DFT results

At the LAK on r2SCAN geometries level, a Ga atom (neighbours O at 1.81, 1.85, 1.91 and 1.98 Å; nearest metal Zn at 2.95 Å; 2.09 Å from the defect) at an O vacancy (charge +1; the missing O was bonded to 2 Ga and 1 Zn; nearest metals Ga at 1.8 Å, Ga at 2.1 Å, Zn at 2.4 Å, Ga at 2.8 Å and Ga at 3.2 Å) in amorphous Ga-Zn oxide (Ga:Zn = 5:1) (remark: not checked against measurements; a learned potential made the glass; the isotropic part lacks core polarization; this form is never the stable one in HSE06) shows a ⁶⁹Ga isotropic HFC constant of 141 MHz, a smallest-magnitude principal component of the ⁶⁹Ga HFC tensor of 135 MHz, a ⁶⁹Ga HFC tensor principal value of intermediate magnitude of 136 MHz and a largest-magnitude principal value of the ⁶⁹Ga hyperfine tensor of 153 MHz.
At the DFT-r2SCAN level, a Ga atom (neighbours O at 1.84, 1.85 and 1.89 Å; nearest metal Ga at 3.17 Å; 3.75 Å from the defect) with the most spin in its sphere at an O vacancy holding two H (charge +1; as one H on metal and a hydroxyl; the missing O was bonded to 3 Ga; nearest metals Ga at 2.0 Å, Ga at 2.2 Å, Ga at 2.6 Å, Ga at 2.7 Å and Ga at 2.9 Å) in amorphous Ga$_{2}$O$_{3}$ (a-Ga$_{2}$O$_{3}$) (remark: not checked against measurements; a learned potential made the glass; this method's Ga and In couplings were 30 to 70% too small in two measured radicals; the isotropic part lacks core polarization; this form is never the stable one in HSE06) shows a ⁶⁹Ga isotropic HFC constant of 2867 MHz, a smallest-magnitude principal component of the ⁶⁹Ga HFC tensor of 2785 MHz, a ⁶⁹Ga HFC tensor principal value of intermediate magnitude of 2786 MHz and a largest-magnitude principal value of the ⁶⁹Ga hyperfine tensor of 3031 MHz.